Simulation summary

compound & symmetry & case & functional & calculated band gap [eV] \\
\hline
rhombohedral TeSe$_2$ & R$\bar{3}$m & - & HSE06+D3(BJ) & 0.34 \\
cubic Ba$_6$SnO$_8$ & Fm$\bar{3}$m & - & r2SCANh & 2.61 \\
tetragonal U$_2$RhMg$_8$ & P4/mmm & - & HSE & 0.00 \\
orthorhombic CoCu$_3$ & Cmcm & AFM ↑↑↓↓ & HISS & 0.00 \\
tetragonal Nb$_2$Ni & I4/mcm & - & r2SCAN+rVV10 & 0.00 \\
CdI2-type SiS$_2$ & - & - & DD-RSH-CAM & 2.48 \\
rhombohedral ordered HTa$_{0.5}$Nb$_{0.5}$O$_3$ & R3 & - & evGW@r2SCAN & 3.99 \\
MgCrMn2B4 & Pmmm & - & HSE & 0.00 \\